Q: What does HSE06 give for a Ge-on-Si substitution (Ge_Si) (site 1 of 2) in NbTi2Si2C5 in P3m1, #156 (on 1 of 8 sublattice sites)?
A: The electronic DOS in a window of about ±0.4 eV centered on the Fermi energy is 0.252 states/eV per atom.

Q: What does rMS-RPBEl give for Cl substituting for P in Ti5SbP2 in I4/mcm (25% Cl)?
A: The electronic DOS in a window of about ±0.4 eV centered on the Fermi energy is 0.577 states/eV per atom.

Task: estimate the r2SCAN+SOC result for a neutral La interstitial (La_i) in Ca6LaTe8 in I4/mmm, #139 (supercell size: 30 atoms).
Answer: electronic DOS in a window of about ±0.4 eV centered on the Fermi energy 0.172 states/eV per atom

Task: estimate the PBEsol result for a Re-on-Mn substitution (Re_Mn) (next to 6 Mn and 8 V) in V2Mn3Al in P4/mmm, #123 (on 1 of 12 sublattice sites).
Answer: electronic DOS in a window of about ±0.4 eV centered on the Fermi energy 0.810 states/eV per atom, spin polarisation of the electronic states near the Fermi level -45.37 %, total magnetization of the cell 6.525 μ_B and highest spin moment of any atom 1.044 μ_B

Task: estimate the vdW-DF3-opt1 result for an Y-on-W substitution (Y_W) in delta-WN (on 1 of 18 sublattice sites) (remark: doubtful: the cells may differ in a second way, such as a distortion that only some of them made, so their differences needn't come from the stated change).
Answer: electronic DOS in a window of about ±0.4 eV centered on the Fermi energy 0.420 states/eV per atom

Task: estimate the r2SCAN result for Pb substituting for Al in Ti3Al in I4/mmm (1 in 9).
Answer: electronic DOS in a window of about ±0.4 eV centered on the Fermi energy 1.001 states/eV per atom

Task: estimate the WC result for a Na-on-Ir substitution (Na_Ir) in rutile-type IrO2 (on 1 of 8 sublattice sites).
Answer: electronic DOS in a window of about ±0.4 eV centered on the Fermi energy 0.521 states/eV per atom

Q: What does r2SCAN give for a neutral C vacancy in Ti2C in Fd-3m (24-atom cell)?
A: The electronic DOS in a window of about ±0.4 eV centered on the Fermi energy is 0.681 states/eV per atom.

Task: estimate the r2SCAN result for a neutral O-site vacancy (V_O) in Ba7Bi3O2 in I4/mmm, #139 (supercell size: 24 atoms).
Answer: electronic DOS in a window of about ±0.4 eV centered on the Fermi energy 0.645 states/eV per atom

Q: What does HSE06 give for CaMgCu in P4/nmm?
A: The electronic DOS in a window of about ±0.4 eV centered on the Fermi energy is 0.481 states/eV per atom, the modulus of rigidity (Hill average) is 21.08 GPa, the Young's modulus E in the Hill approximation is 53.05 GPa, the elastic stiffness c11 is 59.47 GPa, the elastic stiffness c12 is 25.88 GPa and the elastic stiffness c13 is 25.89 GPa.

Q: What does AM05 give for LaY5As6 in C2/m, #12?
A: The electronic DOS in a window of about ±0.4 eV centered on the Fermi energy is 0.135 states/eV per atom.

Q: What does r2SCAN-L give for TiNi4Au in F-43m, #216?
A: The electronic DOS in a window of about ±0.4 eV centered on the Fermi energy is 0.762 states/eV per atom.

Task: estimate the SOGGA result for La5Sn3O in Fmmm, #69.
Answer: electronic DOS in a window of about ±0.4 eV centered on the Fermi energy 0.806 states/eV per atom

Q: What does BEEF-vdW give for a S-on-O substitution (S_O) in Hf2Zr2C3O in R-3m, #166 (on 1 of 4 sublattice sites)?
A: The electronic DOS in a window of about ±0.4 eV centered on the Fermi energy is 0.308 states/eV per atom.

Q: What does SOGGA give for an Al-on-In substitution (Al_In) in B2 RhIn (on 1 of 16 sublattice sites)?
A: The electronic DOS in a window of about ±0.4 eV centered on the Fermi energy is 0.510 states/eV per atom.

Task: estimate the HSE06 result for PtPdSn4 in P4/mmm, #123.
Answer: electronic DOS in a window of about ±0.4 eV centered on the Fermi energy 0.316 states/eV per atom

Q: What does HSE12s give for a La-on-Sr substitution (La_Sr) (site 2 of 2) in Sr3NbAl2O9 in P-3m1, #164 (11.1% La-doped)?
A: The electronic DOS in a window of about ±0.4 eV centered on the Fermi energy is 0.269 states/eV per atom.

Q: What does rev-vdW-DF2 give for ordered TiPtS1.5Se2.5 in Pm, #6?
A: The electronic DOS in a window of about ±0.4 eV centered on the Fermi energy is 0.262 states/eV per atom.

Task: estimate the SG4 result for a neutral C-site vacancy (V_C) (site 2 of 4) in TaNb6MoC4 in P3m1, #156 (supercell size: 48 atoms).
Answer: electronic DOS in a window of about ±0.4 eV centered on the Fermi energy 0.531 states/eV per atom

Q: What does LDA give for delafossite PdCoO2?
A: The electronic DOS in a window of about ±0.4 eV centered on the Fermi energy is 0.375 states/eV per atom.

Q: What does HSE12s give for neutral B in an interstitial position (B_i) in Ca4Ag3Ge in R-3m, #166 (supercell size: 32 atoms)?
A: The electronic DOS in a window of about ±0.4 eV centered on the Fermi energy is 0.392 states/eV per atom.

Task: estimate the r2SCAN result for a neutral S-site vacancy (V_S) (site 1 of 2) in TiMo3S2Se6 in P3m1, #156 (supercell size: 48 atoms).
Answer: electronic DOS in a window of about ±0.4 eV centered on the Fermi energy 0.173 states/eV per atom

Q: What does HSE06 give for Pd3Au in I4/mmm, #139?
A: The electronic DOS in a window of about ±0.4 eV centered on the Fermi energy is 1.028 states/eV per atom.

Q: What does r2SCAN+D3(BJ)-ATM give for Ti6InBi in Pm-3?
A: The electronic DOS in a window of about ±0.4 eV centered on the Fermi energy is 1.399 states/eV per atom.

Task: estimate the r2SCAN result for a Cu-on-Ta substitution (Cu_Ta) (12-fold site) in Ta3B2 in P4/mbm, #127 (16.7% Cu-doped).
Answer: electronic DOS in a window of about ±0.4 eV centered on the Fermi energy 0.231 states/eV per atom

Q: What does HSE06 give for a P-on-As substitution (P_As) in Zr6FeAs2 in P-62m, #189 (on 1 of 6 sublattice sites)?
A: The electronic DOS in a window of about ±0.4 eV centered on the Fermi energy is 0.677 states/eV per atom.

Q: What does r2SCAN+rVV10 give for Ti6CO2 in P-31m?
A: The electronic DOS in a window of about ±0.4 eV centered on the Fermi energy is 0.747 states/eV per atom.

Task: estimate the LDA result for PtNi2Al3 in P4/mmm, #123.
Answer: electronic DOS in a window of about ±0.4 eV centered on the Fermi energy 0.396 states/eV per atom

Task: estimate the r2SCAN result for MnFe7Pt3Ni3 in P4mm.
Answer: electronic DOS in a window of about ±0.4 eV centered on the Fermi energy 0.662 states/eV per atom, spin polarisation of the electronic states near the Fermi level -53.19 % and highest spin moment of any atom 3.558 μ_B

Q: What does r2SCAN+rVV10 give for a neutral Mo vacancy (site 3 of 3) in Ta6Mo5Co in Immm (24-atom cell)?
A: The electronic DOS in a window of about ±0.4 eV centered on the Fermi energy is 0.655 states/eV per atom.

Task: estimate the optB86b-vdW result for Sc3ZrCo8 in R3m.
Answer: electronic DOS in a window of about ±0.4 eV centered on the Fermi energy 1.300 states/eV per atom

Task: estimate the HSE06 result for MgYSc2Zn4 in R-3m.
Answer: electronic DOS in a window of about ±0.4 eV centered on the Fermi energy 0.515 states/eV per atom, modulus of rigidity (Hill average) 34.89 GPa, Young's modulus E in the Hill approximation 89.02 GPa, elastic stiffness c11 122.8 GPa, elastic stiffness c12 33.45 GPa and elastic stiffness c13 43.52 GPa